First-principles data

At the GGA-PBEsol level, a single Co adatom on the Ru_0.75Sb_0.25 top layer of Ru(0001) (remark: the added element's arrangement is assumed) shows a nearest-neighbour distance to Ru at the saddle point for the most facile hop of 2.19 Å, a Δz from the clean surface's topmost atom, at the saddle point of the hop with the lowest activation energy of 1.43 Å, a net Bader charge at the saddle point of the lowest-energy hopping path of 0.07 e and an abs(m_s) of the adatom from Hirshfeld partitioning, saddle point of the lowest-barrier hop of 1.54 μ_B.
At the TASK on r2SCAN geometries level, BAs (space group F-43m) doped with S to 2.3×10²¹ cm⁻³ (6.25% substitution of As) (neutral dopants in a periodic supercell, undoped r2SCAN lattice parameters, without SOC) (remark: not checked against measurements) shows a M_rms·V_cell for dopant scattering of electrons (q = 1.31 Å⁻¹, states 0.22 eV from E_c) of 12 eV Å³.
At the r²SCAN level, Rh (#225) (under uniaxial tension along [211], all other stress components relaxed) (remark: run without spin, though a magnetic state lies lower at the highest stress; past the first instability in r2SCAN) shows a lowest phonon frequency at 10% tensile strain (small-supercell wavevectors, translational modes excluded, negative if imaginary) of -1.93 THz and a lowest phonon frequency at 12.5% tensile strain (small-supercell wavevectors, translational modes excluded, negative if imaginary) of -2.59 THz.
At the GGA-PBEsol level, interfacial V in the Cu(111)/Ti-TiN(111) coincidence interface (Ti-terminated TiN) (A = 0.66 nm² per solute, coincidence lattice of 4:3 surface meshes, azimuthal rotation 30°, TiN strained by -2.4% and -2.4%) (remark: not checked against measurements; an idealized interface, with no sites tried inside the TiN) shows an E_seg at the most favorable segregation site, relative to a substitutional site in bulk Cu (negative if bound) of -0.42 eV.
According to optB88-vdW//rev-vdW-DF2, AlH2(N(CH3)2)* → AlH(N(CH3)2)* + H* on Al-terminated NiAl(100) (remark: this method puts whole depositions too far uphill) has an energy of reaction with all species adsorbed separately of 0.05 eV.
At the r²SCAN level, a nearest-neighbor V_O–C_Si pair in quartz (SiO2) (#154) (overall spin moment 1 μB when the defect charge is +1, 0 μB when it is 0, metastable arrangement when it is +1) (remark: one charge is never the lowest (negative U); this method missed its lab check) shows a donor level (+/0) above E_v of 2.41 eV and a donor level (+/0) below E_c of 4.20 eV.
At the HSE06 ΔSCF on HSE06+D3(BJ) geometries level, an Al atom (bonded to 4 O at 1.87 to 1.94 Å and 1 Sn at 2.66 Å; 1.3 Å from the defect's centre; 0.6 Å into the amorphous Al2O3 from the interface) at a regular Sn-Al bond with added H (charge +1; 0.3 Å into the SnO from the interface) in a stack of amorphous Al2O3 on SnO(001) (remark: atoms' shifts narrowly missed their lab check; one small model of the interface; the passivant doesn't stay bonded at the defect; the named bond stays whole, and another breaks; the frozen core made Al's shifts 12% off in test molecules) shows an Al 2p core-level shift relative to the same atom in the defect-free structure of 0.55 eV.
At the r2SCAN-D4/SMD//B3LYP-D4 with no outer waters level, the aqueous conversion of [Fe(C2H4NO2)(OH)(H2O)3] (octahedral, quintet, ligand bound by 1 amine N and 1 carboxyl O) to [Fe(C2H4NO2)(OH)(H2O)] (tetrahedral, quintet, ligand bound by 1 amine N and 1 carboxyl O) (balanced by liquid water; ligand, in any protonation state: glycinate) (remark: not checked against measurements) shows a ΔG° at 25 °C of 4.9 kJ mol⁻¹.
At the r²SCAN level, a Zn atom (bonded to 4 O; 3.33 Å from the defect) at an O vacancy with one H 3.7 Å away (charge +1; as H on metal; the missing O was bonded to 3 In and 2 Zn; the metals nearest to the vacant site are Zn at 2.2 Å, In at 2.2 Å, In at 2.3 Å, In at 2.5 Å and Zn at 2.5 Å) in In-Ga-Zn oxide (amorphous, 2:1:3 metal atomic ratio) (remark: such values missed their lab check; a learned potential made the glass) shows a QCC C_Q for Zn-67 of 16.4 MHz and a η_Q of 0.11.
At the HSE06 (partly with r2SCAN force constants) + T-matrix and Boltzmann transport level, the point defect Ce_Ga in ZnInGaO4 (#160) (ordered cell, q = +1, no phonon-electron scattering, isotropic average) (remark: the same calculation in r2SCAN missed its lab check on dopants that give free carriers; the defect's scattering is probably a little low; the real, disordered material conducts heat much less well) shows a defect concentration giving Δκ_L/κ_L,0 = −10% at 300 K of 3.4e+19 per cm³ and a defect concentration giving Δκ_L/κ_L,0 = −50% at 300 K of 8.5e+20 per cm³.
At the DFT-LDA level, a (110) superlattice of perovskite CaTiO3 and CaHfO3 (1 and 1 cation planes in turn, stress-free, space group P21/c, pseudocubic axes a ≤ b, single domain at 0 K and fixed strain) (remark: the same calculation in r2SCAN+rVV10 missed its lab check; r2SCAN+rVV10 overestimates undoped CaTiO3's permittivity) shows a Tr(ε_static)/3 of 31.1, a static dielectric constant perpendicular to the layers of 32.7, a static dielectric constant ε_0 in the a direction of 32.7, an ε_b(0) of 34.2 and a static dielectric constant along c of 26.5.
At the r²SCAN level, oxygen vacancy near the Al2O3/GaN(0001) interface (Ga-face (0001) GaN/a-Al2O3 interface 1, 1.1 Å into the Al2O3) (remark: one site in one model; shallow levels aren't counted; includes a wider rearrangement of the stack; a lower structure may be missing) shows a most stable defect charge state with the Fermi energy at the valence-band maximum of GaN of 2 e and a stable defect charge state at E_F = E_C of GaN of 0.00 e.
At the HSE level, interstitial Cr in InAlP2 (P-4m2) (with the pure elements as reservoirs) (remark: a lower state may be missing; a hybrid suits this metal reservoir poorly; not checked against measurements) shows an E_form (E_F at midgap) of 1.12 eV, a thermodynamically stable charge state at E_F = E_VBM + E_g/2 of 1 e, a formation energy in the +2 charge state with the Fermi level at the valence band maximum of -0.20 eV, a formation energy in the +1 charge state with the Fermi level at the valence band maximum of -0.01 eV and a formation energy in the 0 charge state with the Fermi level at the valence band maximum of 2.23 eV.
According to r2SCAN with half a core hole, an O atom (neighbours Zn at 2.00 Å (which has 4 O), In at 2.09 Å (4 O), Zn at 2.11 Å (4 O), In at 2.30 Å (6 O); 2.69 Å from the defect) at an O vacancy (charge +2; the missing O was bonded to 2 In and 2 Zn; nearest metals Zn at 2.1 Å, In at 2.2 Å, In at 2.3 Å, Zn at 2.4 Å and Zn at 3.2 Å) in In-Ga-Zn oxide (amorphous, 5:1:6 metal atomic ratio) (remark: such values missed their lab check; a learned potential made the glass) has a ΔE_onset (O K-edge XAS, relative to the same atom without the defect) of -0.30 eV and a centre-of-gravity shift of the O K-edge absorption spectrum with respect to the same atom in the defect-free cell of 0.03 eV.
According to HSE, the point defect Cu_La in hexagonal La2O3 (#164) (total magnetization (μB): 1 for q = -1, 0 for q = -2) (remark: it has rearranged away from the named sites; one vibration describes it poorly; such values missed their lab check) has a mean number of phonons emitted (Huang–Rhys factor) on relaxing in charge state -1 from the charge -2 geometry of 57, an effective harmonic phonon energy of the q = -1 potential energy curve in the -1/-2 configuration coordinate diagram of 25 meV, a mean number of phonons emitted (Huang–Rhys factor) on relaxing in charge state -2 from the charge -1 geometry of 87, an effective harmonic phonon energy of the q = -2 potential energy curve in the -1/-2 configuration coordinate diagram of 22 meV and a full width at half maximum of the emission band at 0 K for electron capture at charge -1 of 0.47 eV.
At the PBEsol on HSE06 geometries level, a nearest-neighbor Cr_i–Au_Si pair in diamond cubic Si (#227) (charge q = +1, electron spin 1, symmetry ≈ C_3v) (remark: may be spin-contaminated) shows a total spin-up minus spin-down population of the Au atoms of -0.15 electrons, a total spin-up minus spin-down population of the Cr atoms of 2.53 electrons and a total spin-up minus spin-down population of the Si atoms of -0.38 electrons.
According to HSE, a nearest-neighbor P_Si–Be_Si pair in 4H-SiC (4H polytype, charge 0, spin 1/2, on the hexagonal site of Si and the quasi-cubic site of Si, about C1 symmetry, nucleus: Si with 4 C at 1.86 to 1.90 Å, 1.86 Å from the atom with the most spin, the 2nd highest in isotropic coupling's size of 3 such) (remark: the isotropic part lacks core polarization) has a ²⁹Si Fermi contact term of 25.9 MHz and an anisotropic ²⁹Si hyperfine constant b (A∥ = a + 2b) of 0.87 MHz.
At the r2SCAN on HSE06 geometries level, a nearest-neighbor W_Hf–S_O pair in monoclinic HfO2 (#14) (charge -1, spin 3/2, on the O site with 3 Hf at a mean 2.08 Å, about C1 symmetry, nucleus: O with 3 Hf at 2.04 to 2.11 Å, 3.0 Å from the atom with the most spin) (remark: in a test radical the isotropic part was over 25% off the all-electron value) shows a ¹⁷O isotropic hyperfine coupling constant of -7.70 MHz and an anisotropic ¹⁷O hyperfine coupling constant b (A∥ = a + 2b) of -1.37 MHz.
At the HSE06 on r2SCAN+rVV10 geometries level, polar orthorhombic (Pca21) Hf0.5Zr0.5O2 with Ba on 3.12% of the cation sites and compensating vacancies on 1.56% of the O sites (clamped to the polar phase's (111) plane at +1% biaxial strain, in its own lowest orientation, one quasi-random Zr16Hf15BaO63 cell) (remark: not checked against measurements) shows a HOMO offset relative to the polar Pca2_1 film, with levels aligned at the anions of 0.00 eV and a conduction band minimum relative to that of the polar Pca21 film (aligned at the anions) of 0.00 eV.
According to r²SCAN, an In atom (bonded to 6 O; 3.41 Å from the defect) at an O vacancy (charge 0; the missing O was bonded to 3 In and 1 Zn; nearest metals In at 2.0 Å, In at 2.1 Å, In at 2.5 Å, Zn at 2.8 Å and In at 3.0 Å) in amorphous In-Zn oxide (In:Zn = 2:1) (remark: such values missed their lab check, which had only other elements; a learned potential made the glass; it may ionize in a larger cell) has a C_Q (e²qQ/h) of ¹¹⁵In of -159 MHz and a η_Q of 0.58.
According to DD-PBE0 on HSE06 geometries, a nearest-neighbor Sb_Si–P_Ge pair in zinc-blende Si0.5Ge0.5 (an ordered alloy, charge +1, spin 1/2, about C3v symmetry, nucleus: Si with 4 Ge at 2.38 to 2.40 Å, 6.44 Å from the atom with the most spin, mean of 3 alike) (remark: rough, as it's sensitive to the k-mesh; the isotropic part lacks core polarization) has a ²⁹Si Fermi contact term of -15.4 MHz and an anisotropic ²⁹Si hyperfine constant b (A∥ = a + 2b) of -1.10 MHz.
According to LC-ωPBE-D3(BJ)/SMD//B3LYP-D4, the aqueous cleavage of the Si-C bond of Si(OH)2F-CH2SiH3 (a cluster model of SiC or SiCO) by water (helped by ethylenediamine) (3 additional explicit water molecules, 1 M etchant, associative mechanism) (remark: this method missed its lab check; the change with temperature is unreliable) has a log₁₀(k_TST/s⁻¹) per bond (80 °C, [etchant] = 1 M) of -6.9.
According to rev-vdW-DF2, H on PtSi(011) (b < a < c), Si-terminated and precovered with 17.7 Pt adatoms/nm² (slab cell with a surface area of 1.58 nm²) has a Bader net charge Q_ads of -0.06 e, a ΔWF on adsorption of 0.00 eV and a wavenumber of the stiffest harmonic adsorbate mode of 1397 cm-1.
According to binary-encounter-Bethe (BEB) theory on G0W0 levels//ωB97X-D3(BJ), gaseous GeF3(NH2) (name: aminotrifluorogermane) (remark: not checked against measurements) has a total electron-impact ionization cross section Q_ion(100 eV) of 8.43 Å², a total electron-impact ionization cross section Q_ion(200 eV) of 7.48 Å², a total electron-impact ionization cross section Q_ion(500 eV) of 4.81 Å² and a total electron-impact ionization cross section Q_ion(1000 eV) of 3.03 Å².
At the r2SCAN+rVV10 level, the reaction H2S(g) → SH* + H* (dissociative adsorption) at the two atoms of one dimer (bare As and bare As) on clean InAs(001)-(2×4)β2 (dimer in the top layer, surface cell of 2.96 nm²) shows a r(S-As), bond formed, in the product geometry of 2.32 Å and a r(H-As), bond formed, in the product geometry of 1.51 Å.
At the r2SCAN+rVV10 level, the reaction Al* + 3 F* + Hacac(g) → Al vacancy + AlF2(acac)(g) + HF(g) at a top Al atom (originally bonded to 6 F) on sixfold-coordinated site on the α-AlF3 (01-12) surface (1.92 nm² slab cell) (remark: this method missed its lab check on which materials etch) shows an overall reaction energy, normalized per atom removed of 4.56 eV.
At the r2SCAN+rVV10 level, an anatase TiO2 supercell of 16 formula units with 1 Ti replaced by In and 1 H added interstitially (lowest-energy configuration found, zero stress, space group Pm) (remark: not checked against measurements) shows an average Ti–ligand bond length of 1.946 Å, a minimum first-shell bond length R_min of Ti of 1.820 Å, an ECoN(Ti) of 5.9, a maximum deviation of titanium from its ideal crystallographic position of 0.15 Å, an average In–ligand bond length of 2.102 Å and a minimum first-shell bond length R_min of In of 2.043 Å.
At the LAK on r2SCAN geometries level, an In atom (bonded to 5 O and 1 H; to 6 O without the defect; 1.96 Å from the defect) at an O vacancy holding one H (charge +1; as H on metal; the missing O was bonded to 1 In, 2 Ga and 1 Zn; nearest metals Ga at 1.8 Å, In at 2.0 Å, Ga at 2.6 Å, Zn at 3.1 Å and Ga at 3.2 Å) in amorphous In-Ga-Zn oxide (In:Ga:Zn = 3:2:1) (remark: such values missed their lab check, which had only other elements; a learned potential made the glass) shows a C_Q (e²qQ/h) of ¹¹⁵In of 191 MHz.
According to r2SCAN+rVV10, one Ne atom in Y2Si2O7 in the amorphous state (solute at rest in its lowest-energy site in one amorphous cell, centred 2.5 Å from the nearest atom of the solute-free host, minimum solute–host separation r(Ne–O) = 2.59 Å) (remark: a learned potential made the glass) has a rigid-host harmonic ω_max of the guest of 200 cm-1, a 2nd highest harmonic vibrational wavenumber of the guest in the rigid glass of 150 cm-1 and a 3rd highest harmonic frequency from the guest-only partial Hessian of 90 cm-1.
At the HSE06+D3(BJ) level, V_O near the a-Al2O3/1L-MoS2 interface (layer: amorphous Al2O3, distance from interface 2: 6.3 Å, bonded atoms: 3 Al) (remark: one site in one model; one charge is only metastable; includes a wider rearrangement of the stack; not converged with the cell's size; an unsure charge correction; a lower structure may be missing; this method missed its lab check) shows an energy separation from the monolayer MoS2 VBM up to the (+2/+1) transition level of 4.67 eV, a (+2/+1) defect level below E_C of 1L MoS2 of -2.55 eV, an ε(+2/+1) − E_VBM, a-Al2O3 of 5.51 eV and an energy from the +2/+1 transition level up to the amorphous Al2O3 CBM of -0.07 eV.
At the HISS level, P substituting for the Si of a Si dangling bond back-bonded to two N and one O, near the Si2N2O/Si(001) interface (within non-crystalline Si2N2O, 3.5 Å from interface no. 1) (remark: one site in one model; shallow levels aren't counted) shows an equilibrium charge state for any Fermi level position in the Si gap of 0.00 e.
According to ωB97M-V/SMD//B3LYP-D4, the fourth transition state in the aqueous cleavage of the Si-O bond of Si(OH)F2-OSiH3 (a cluster model of SiO2) by HF (1 further explicit water, etchant at 1 mol/L, associative path; at this point: Si-O breaks) (remark: a structure keeps a stray imaginary mode) has a Si-O Wiberg bond order (bond to the leaving group) of 0.14, a partial charge on the central Si from IAO population analysis of 2.10 e and an intrinsic atomic orbital (IAO) charge of the departing oxygen of -0.89 e.